Calculated properties

the transition state of the gas-phase protolysis Pt(CH3)(cod)F + HF → Pt(cod)F2 + CH4, singlet path; cod: 1,5-cyclooctadiene | ωB97X-D3(BJ) | d(Pt–C) of the breaking bond: 2.34 Å | Mayer bond order for the Pt-C bond being cleaved: 0.45 | d(H–F) of the breaking bond: 1.29 Å | Mayer bond order for the H-F bond being cleaved: 0.33 | forming Pt–F bond length: 2.38 Å | Mayer bond order (MBO) of the Pt–F bond being formed: 0.23
S_1 on clean GaN(10-10) | transition-state theory on PBEsol with r2SCAN+rVV10's prefactor (remark: the same calculation in r2SCAN+rVV10 missed its lab check on barriers; assumes that the spin changes freely along the path) | jump rate per path along the easiest diffusion direction at 25 °C: 2e-16 s⁻¹ | jump rate per path along the easiest diffusion direction at 100 °C: 1.3e-10 s⁻¹ | jump rate per path along the easiest diffusion direction at 250 °C: 0.00056 s⁻¹ | jump rate per path along the easiest diffusion direction at 400 °C: 2.7 s⁻¹
m-HfO2, titanium-indium pair (Ti_{Hf}–In_{Hf}), lowest-energy configuration for each charge state | DD-r2SCAN (remark: not checked against measurements) | relaxation volume in charge state -1 with the Fermi level at the valence band maximum: -0.4 Å³ | ΔV_rel (q = -1, EF = EC): -1.6 Å³ | dΔE_f/dε for (001) in-plane biaxial strain (positive in tension), q = -1, εF = 0 at the VBM: 54 meV/% | formation energy change per unit tensile strain under [100] uniaxial stress, q = -1, EF at the valence band maximum: -34 meV/%
reaction SiH3CH3* → CH3* + SiH3* on Si-terminated TaSi2(10-12) precovered with 7.9 CH3 per nm², cell cross-section 1.53 nm^2 | optB88-vdW//rev-vdW-DF2 (remark: the same calculation in rev-vdW-DF2 missed its lab check on clean surfaces' barriers; the layer has a lower arrangement that the search missed; the barrier may be too high, as the path starts above the reactants' lowest state; the surface itself rearranges; counts from the reactant's rearranged layer; the top may be too high, as its layer is in a higher form than the reactant's; further bonds break past the saddle) | apparent activation energy relative to the gas-phase reactant: 2.04 eV
the reaction SiH2I2* → SiHI2* + H* on Si-terminated tetragonal MoSi2(112) precovered with 5.6 I per nm², 1.24 nm² cell | harmonic transition-state theory on RPBE//rev-vdW-DF2 (remark: the surface itself rearranges; the barrier may be far too high, as the path may not begin at the reactant's lowest pose; the layer rearranges into a higher form than its reference, and a lower one may exist; the search may have missed a lower arrangement of the layer; the reactant is unbound in this method, so this means little) | log10 of the forward rate constant in s⁻¹ at 200 °C: -12.9 | log10 of the forward rate constant in s⁻¹ at 300 °C: -8.4 | log10 of the forward rate constant in s⁻¹ at 400 °C: -5.2
a layer of atomic N on the Cu(111) surface, 5.9 N atoms/nm² | BEEF-vdW on rescaled rev-vdW-DF2 geometries (remark: the same calculation in rev-vdW-DF2 missed its lab check on pure metals; metastable, as a structure with two adatoms bonded lies lower) | mean adsorption energy per N atom, N taken from gaseous NH3 minus 3/2 H2, negative if exothermic: 2.28 eV
Ge(110), with one H on each top Ge atom, etch step H(g) → H (on the site's own Ge), with the surface's Ge-Ge parted (the first reaction of H• near the Ge-Ge chain bond of (*Ge)(*GeH)2GeH), 1.36 nm² cell | r2SCAN+rVV10 (remark: this method missed its lab check on barriers; another bond may react more easily; no saddle was found; semilocal DFT tends to lower or remove radicals' barriers) | kinetic barrier from the starting point of the reaction pathway: 0.00 eV
SiMe3Cl adsorbed on fluorinated wurtzite ZnO(0001), with 5.6 bridging F per nm², coverage 0.92 per nm², reacted: split into SiC3H9F (with F from the surface, unbound) and Cl (on Zn), 1 Si-Cl bond opened | RPBE-D3//r2SCAN+rVV10 (remark: not checked against measurements; the slab has an unscreened polarization field; other products may be lower) | reaction energy for chemisorption from the gas, with reaction at the surface (negative = exothermic): -1.73 eV
a shorted capacitor of polar (Pca21) Hf0.5Zr0.5O2 (001) between O-ended RuO2(100) electrodes, 8 cation planes thick, ordered alloy, rutile RuO2 strained to fit the film, abrupt single-domain model, polarization counted from cubic fluorite, with 1/2 O added for each outermost cation at its top interface | LDA on r2SCAN+rVV10 geometries (remark: not checked against measurements) | energy of the up-polarized state relative to the down-polarized state: -0.73 J/m²
luzonite-type Ga0.75Al0.25As, strontium incorporated on the aluminum sublattice, ordered phase of the alloy | r²SCAN | net atomic charge of Sr from Bader analysis, defect charge state 0: 1.40 e | net atomic charge of Sr from Bader analysis, defect charge state -1: 1.38 e
Al7BN8 in Cm, silicon incorporated on the nitrogen sublattice, ordered alloy structure, 2a position with a local environment of 1 B and 3 Al, site–neighbour distances averaging 1.83 Å | r2SCAN with HSE06 band edges (remark: this method missed its lab check on levels) | ZPL energy for hole capture by the -1 charge state: 3.25 eV | structural relaxation energy after a defect of charge -1 captures a hole: 0.63 eV | mean energy of the phonons coupled to hole capture by a centre of charge -1: 84 meV | S (Huang–Rhys, lower bound) for h⁺ capture at q = -1: 7.5 | classical energy barrier for hole capture by multiphonon emission at charge -1: 2.70 eV | full width at half maximum of the emission band at 300 K for hole capture at charge -1: 0.56 eV
amorphous Ga-Zn oxide (Ga:Zn = 2:1), defect-free, quenched sample 8 | LAK ΔSCF on r2SCAN geometries (remark: such values missed their lab check; a learned potential made the glass) | avg. O 1s − Ga 2p BE separation shift (sample minus β-Ga2O3 crystal): -0.02 eV | change in the site-averaged binding-energy spacing ΔEB(O 1s − Zn 2p) on going from crystalline ZnO to the sample: 0.02 eV